With HSE06 on r2SCAN geometries, we obtain for an O atom (bonded to 2 In, 1 Ga and 1 Zn; 3.94 Å from the defect) at interstitial H (charge +1; as a hydroxyl; nearest metals Zn at 2.4 Å, In at 2.5 Å, In at 2.8 Å, Ga at 2.9 Å and Zn at 2.9 Å) in amorphous In-Ga-Zn-O (In:Ga:Zn = 1:3:2) (remark: such values missed their lab check; a learned potential made the glass) a ¹⁷O quadrupole coupling constant (C_Q) of -3.44 MHz.

With r2SCAN meta-GGA, we obtain for an O atom (bonded to 2 Ga and 1 Zn; 3.10 Å from the defect) at interstitial H (charge -1; as H on metal; nearest metals Zn at 1.6 Å, Ga at 2.4 Å, Zn at 2.8 Å, Zn at 2.9 Å and Zn at 3.0 Å) in amorphous In-Ga-Zn oxide (In:Ga:Zn = 1:3:6) (remark: such values missed their lab check; a learned potential made the glass; usually not the lowest form at this charge) a ¹⁷O quadrupole coupling constant (C_Q) of 5.35 MHz and a quadrupolar asymmetry parameter η_Q of 0.54.

With r2SCAN with semicore states, we obtain for an O atom (bonded to 3 Ga at 1.85 to 1.93 Å) in amorphous Ga2O3 (a-Ga2O3) (quenched structure 2, no defects) (remark: such values missed their lab check; a learned potential made the glass) a ¹⁷O quadrupole coupling constant (C_Q) of 5.10 MHz.

With r2SCAN meta-GGA, we obtain for an O atom (bonded to 3 In and 1 Zn at 2.00 to 2.24 Å) in amorphous In-Ga-Zn-O (In:Ga:Zn = 5:1:6) (quenched structure 1, no defects) (remark: such values missed their lab check; a learned potential made the glass) a ¹⁷O quadrupole coupling constant (C_Q) of -2.11 MHz and a quadrupolar asymmetry parameter η_Q of 0.79.

With LAK on r2SCAN geometries, we obtain for an O atom (bonded to 3 Ga at 1.84 to 1.88 Å) (the lower in coupling of 2 such) in amorphous GaZnO_x (Ga/Zn = 5/1) (quenched structure 1, no defects) (remark: such values missed their lab check; a learned potential made the glass) a ¹⁷O quadrupole coupling constant (C_Q) of 5.00 MHz.

With r2SCAN meta-GGA, we obtain for an O atom (neighbours Ga at 1.89 Å (which has 4 O), In at 2.05 Å (4 O), In at 2.10 Å (5 O); 2.53 Å from the defect) at an O vacancy (charge +2; the missing O was bonded to 3 In and 1 Ga; nearest metals In at 2.2 Å, Ga at 2.3 Å, In at 2.5 Å, In at 2.6 Å and Ga at 3.8 Å) in amorphous InGaO_x (In/Ga = 1/1) (remark: such values missed their lab check; a learned potential made the glass) a ¹⁷O quadrupole coupling constant (C_Q) of 6.12 MHz and a quadrupolar asymmetry parameter η_Q of 0.48.

Calculations on an O atom (bonded to 2 In and 2 Zn at 1.98 to 2.21 Å) (the lower in coupling of 2 such) in amorphous In-Ga-Zn-O (In:Ga:Zn = 3:1:2) (quenched structure 2, no defects) with LAK on r2SCAN geometries (remark: such values missed their lab check; a learned potential made the glass) yield a ¹⁷O quadrupole coupling constant (C_Q) of -1.58 MHz.

Calculations on an O atom (bonded to 1 In, 1 Ga and 1 Zn at 1.83 to 2.18 Å) in a-InGaZnO4 at a low density of 5.53 g/cm³ (quenched structure 3, no defects) with HSE06 on r2SCAN geometries (remark: such values missed their lab check; a learned potential made the glass) yield a ¹⁷O quadrupole coupling constant (C_Q) of 4.69 MHz.

With r2SCAN meta-GGA, we obtain for an O atom (bonded to 1 In, 1 Ga and 1 Zn; 3.10 Å from the defect) at an O vacancy (charge 0; the missing O was bonded to 3 Ga; nearest metals Ga at 1.4 Å, Ga at 1.6 Å, Ga at 2.1 Å, Ga at 2.8 Å and Ga at 3.4 Å) in amorphous In-Ga-Zn-O (In:Ga:Zn = 1:4:1) (remark: such values missed their lab check; a learned potential made the glass) a ¹⁷O quadrupole coupling constant (C_Q) of 5.20 MHz and a quadrupolar asymmetry parameter η_Q of 0.38.

With LAK on r2SCAN geometries, we obtain for an O atom (bonded to 3 In and 1 Zn; 3.34 Å from the defect) at an O vacancy holding one H (charge +1; as H on metal; the missing O was bonded to 3 In and 1 Ga; nearest metals In at 2.2 Å, In at 2.3 Å, Zn at 2.8 Å, In at 2.8 Å and Ga at 3.3 Å) in amorphous In-Ga-Zn-O (In:Ga:Zn = 4:1:1) (remark: such values missed their lab check; a learned potential made the glass; the sign means little, as η is near 1) a ¹⁷O quadrupole coupling constant (C_Q) of 1.84 MHz.

With HSE06 on r2SCAN geometries, we obtain for an O atom (bonded to 3 In at 2.03 to 2.18 Å) in amorphous In-Ga-Zn-O (In:Ga:Zn = 4:2:3) (quenched structure 6, no defects) (remark: such values missed their lab check; a learned potential made the glass) a ¹⁷O quadrupole coupling constant (C_Q) of 5.45 MHz.

Calculations on an O atom (bonded to 4 Zn; 2.90 Å from the defect) at an O vacancy holding one H (charge +1; as H on metal; the missing O was bonded to 1 In, 1 Ga and 2 Zn; nearest metals Zn at 2.0 Å, Zn at 2.0 Å, In at 2.2 Å, Ga at 2.5 Å and Zn at 3.4 Å) in amorphous In-Ga-Zn-O (In:Ga:Zn = 1:1:2) with r2SCAN meta-GGA (remark: such values missed their lab check; a learned potential made the glass) yield a ¹⁷O quadrupole coupling constant (C_Q) of 2.96 MHz and a quadrupolar asymmetry parameter η_Q of 0.56.

Calculations on an O atom (bonded to 3 In; 2.26 Å from the defect) at an O vacancy (charge +2; the missing O was bonded to 3 In and 1 Ga; nearest metals Ga at 2.1 Å, In at 2.2 Å, In at 2.6 Å, In at 2.6 Å and Ga at 3.3 Å) in amorphous InGaO_x (In/Ga = 2/1) with LAK on r2SCAN geometries (remark: such values missed their lab check; a learned potential made the glass) yield a ¹⁷O quadrupole coupling constant (C_Q) of 5.50 MHz.

With HSE06 on r2SCAN geometries, we obtain for an O atom (bonded to 3 In and 1 Zn; 3.48 Å from the defect) at interstitial H (charge -1; as a hydroxyl; nearest metals In at 2.4 Å, In at 2.6 Å, In at 2.6 Å, In at 2.9 Å and In at 3.0 Å) in amorphous InZnO_x (In/Zn = 5/1) (remark: such values missed their lab check; a learned potential made the glass; it may ionize in a larger cell; metals trap two of the electrons, and in HSE06 such forms are almost never as stable as charge +1; includes a lasting rearrangement of the glass) a ¹⁷O quadrupole coupling constant (C_Q) of 2.02 MHz.

With r2SCAN meta-GGA, we obtain for an O atom (bonded to 4 In at 2.14 to 2.40 Å) in amorphous InGaO_x (In/Ga = 3/1) (quenched structure 4, no defects) (remark: such values missed their lab check; a learned potential made the glass) a ¹⁷O quadrupole coupling constant (C_Q) of 3.38 MHz and a quadrupolar asymmetry parameter η_Q of 0.03.

Calculations on an O atom (bonded to 4 In; 2.70 Å from the defect) at interstitial H (charge -1; as a hydroxyl; nearest metals Zn at 2.5 Å, In at 2.6 Å, In at 2.7 Å, Zn at 2.8 Å and In at 2.8 Å) in amorphous InZnO_x (In/Zn = 1/1) with r2SCAN meta-GGA (remark: such values missed their lab check; a learned potential made the glass; it may ionize in a larger cell; metals trap two of the electrons, and in HSE06 such forms are almost never as stable as charge +1; includes a lasting rearrangement of the glass) yield a ¹⁷O quadrupole coupling constant (C_Q) of -2.96 MHz and a quadrupolar asymmetry parameter η_Q of 0.49.

With r2SCAN with semicore states, we obtain for an O atom (bonded to 3 Ga at 1.89 to 1.97 Å) in amorphous InGaO_x (In/Ga = 1/5) (quenched structure 1, no defects) (remark: such values missed their lab check; a learned potential made the glass) a ¹⁷O quadrupole coupling constant (C_Q) of 7.24 MHz.

With LAK on r2SCAN geometries, we obtain for an O atom (bonded to 2 Ga and 1 Zn; 2.75 Å from the defect) (the higher in coupling of 2 such) at an O vacancy (charge +2; the missing O was bonded to 1 Ga and 2 Zn; nearest metals Zn at 2.1 Å, Ga at 2.5 Å, Zn at 2.5 Å, Ga at 2.6 Å and Ga at 3.7 Å) in amorphous GaZnO_x (Ga/Zn = 1/2) (remark: such values missed their lab check; a learned potential made the glass) a ¹⁷O quadrupole coupling constant (C_Q) of 4.75 MHz.

With HSE06 on r2SCAN geometries, we obtain for an O atom (bonded to 1 In and 2 Ga at 1.80 to 2.09 Å) in amorphous In-Ga-Zn oxide (In:Ga:Zn = 1:2:1) (defect-free, quenched sample 4) (remark: such values missed their lab check; a learned potential made the glass) a ¹⁷O quadrupole coupling constant (C_Q) of 6.85 MHz.

Calculations on an O atom (bonded to 2 In and 1 Ga; 3.61 Å from the defect) at an O vacancy holding one H (charge -1; as H on metal; the missing O was bonded to 3 In; nearest metals In at 2.1 Å, In at 2.2 Å, In at 2.4 Å, Ga at 2.9 Å and In at 3.5 Å) in amorphous In-Ga-Zn-O (In:Ga:Zn = 10:1:1) with LAK on r2SCAN geometries (remark: such values missed their lab check; a learned potential made the glass; it may ionize in a larger cell; metals trap two of the electrons, and in HSE06 such forms are almost never as stable as charge +1; includes a lasting rearrangement of the glass) yield a ¹⁷O quadrupole coupling constant (C_Q) of 3.48 MHz.

With r2SCAN meta-GGA, we obtain for an O atom (bonded to 1 Ga and 2 Zn; 3.43 Å from the defect) at interstitial H (charge -1; as H on metal; nearest metals Ga at 1.6 Å, Ga at 2.2 Å, Ga at 3.0 Å, Zn at 3.1 Å and Zn at 3.3 Å) in amorphous GaZnO_x (Ga/Zn = 1/1) (remark: such values missed their lab check; a learned potential made the glass; usually not the lowest form at this charge) a ¹⁷O quadrupole coupling constant (C_Q) of 5.10 MHz and a quadrupolar asymmetry parameter η_Q of 0.34.